Calculated properties

TaP in P63/mmc by MACE-MPA-0 (machine-learned potential) → lowest zone-centre optic mode frequency (negative when imaginary) 92.61 cm^-1
VBGe₂ in R3m by PET-OMat-S (machine-learned potential) (remark: without LO-TO splitting) → top zone-centre optical mode 503 cm^-1
HfWTi₂O₈ in Pm, +1% biaxial strain in the (001) plane by PBEsol → longest center-to-vertex distance in the Ti coordination polyhedron 2.061 Å, lattice strain perpendicular to the (001) planes -1.292 %
Y₂CdS₄ thiospinel, -1.5% biaxial strain in the (001) plane by r2SCAN → electron effective mass 0.26 m0
Mo6PtAl in Pm-3 by PET-OMat-S (machine-learned potential) → mean atomic volume 15.5 Å³/atom
TaNbN2 in P-6 by PBEsol (remark: without LO-TO splitting) → top zone-centre optical mode 695 cm^-1
Lu in P6₃/mmc by PBE (remark: without LO-TO splitting) → top zone-centre optical mode 120 cm^-1
Nb₂W₂Mo in I4/mmm, +4.5% biaxial strain in the (001) plane by LDA → unit-cell parameter a 3.312 Å, length of lattice vector c 15.43 Å, D_calc 12.74 g/cm3, average nearest-neighbor distance 2.787 Å, distance from molybdenum to the closest atom in its first coordination shell 2.799 Å, longest center-to-vertex distance in the Mo coordination polyhedron 2.799 Å